Calculated properties

HISS gives oxygen vacancy (V_O) in amorphous indium gallium zinc oxide with In:Ga:Zn = 1:1:2 (electron chemical potential at the CBM, 32 sampled sites that can bind excess electrons) (remark: a learned potential made the glass; not checked against measurements) a share of sites whose stable charge is +2 of 12 %.
HSE06 (relaxed in HSE06) predicts that an O vacancy in amorphous In-Ga-Zn oxide (In:Ga:Zn = 5:1:3) (17 sampled sites that can trap electrons, Fermi level at the conduction band minimum) (remark: a learned potential made the glass; not checked against measurements) has a share of sites whose stable charge is +2 of 94 % and a share of sites whose stable charge is 0 of 6 %.